Computed values

* tetragonal BaO₈Sr₅Ti [P4/mmm], middle pair: SOGGA defect pairing energy (negative when pairing is favourable) -0.006 eV
* trigonal Cl₂Se₁₂Y₂₁ [P3̄], far pair: HISS (remark: doubtful: it includes the strain energy of another functional's geometry) defect pairing energy (negative when pairing is favourable) 0.020 eV
* TaNb7C4 [P-1], far pair: PBEsol (remark: doubtful: the cells may differ in a second way, such as a distortion that only some of them made, so their differences needn't come from the stated change) defect pairing energy (negative when pairing is favourable) 0.000 eV
* Sn3Bi12S19Cl2 [P31m], far pair: rVV10 (remark: doubtful) defect pairing energy (negative when pairing is favourable) 0.243 eV
* monoclinic BiHg₇O₈ [Cm], close pair: PET-MAD-S 1.6+D3(BJ) (machine-learned potential) defect pairing energy (negative when pairing is favourable) 0.032 eV
* triclinic BGe₅N₈ [P1], far pair: PET-OMat-S (machine-learned potential) defect pairing energy (negative when pairing is favourable) 0.560 eV
* triclinic MgO₇SSn₂Zn₃ [P1], far pair: PBEsol+D3(BJ) (remark: doubtful: it includes the strain energy of another functional's geometry) defect pairing energy (negative when pairing is favourable) -0.376 eV
* monoclinic Ge₄Hf₂O₁₅SSn₂ [Cm], far pair: r²SCAN (remark: doubtful: it includes the strain energy of another functional's geometry) defect pairing energy (negative when pairing is favourable) -0.627 eV
* Ga7AlSiAs7 [P1], close pair: PBEsol (remark: doubtful) defect pairing energy (negative when pairing is favourable) 0.004 eV
* monoclinic BiPt₁₄Si₂₀ [Pm], middle pair: PBEsol (remark: doubtful: the cells may differ in a second way, such as a distortion that only some of them made, so their differences needn't come from the stated change) defect pairing energy (negative when pairing is favourable) -0.086 eV
* triclinic Cu₁₀I₂Sn₅Te₁₃ [P1], far pair: BEEF-vdW (remark: doubtful: it includes the strain energy of another functional's geometry) defect pairing energy (negative when pairing is favourable) -0.067 eV
* Cd6SnSi5P9As3 [P1], far pair: r²SCAN defect pairing energy (negative when pairing is favourable) -0.037 eV